First-principles data

crystal, space group, system, method, result
tetragonal magnesium zinc selenide (MgZn2Se3), I-4m2, -3% biaxial strain in the (001) plane, WC, strain energy per atom 10.03 meV atom⁻¹; ⟨σ_∥⟩ (tension positive) -2.181 GPa
orthorhombic ordered Cd0.5Mg0.5S, Pmn21, +1.2% uniaxial strain along [001], PBEsol, strain energy per atom 0.300 meV atom⁻¹; tension-positive uniaxial stress 0.347 GPa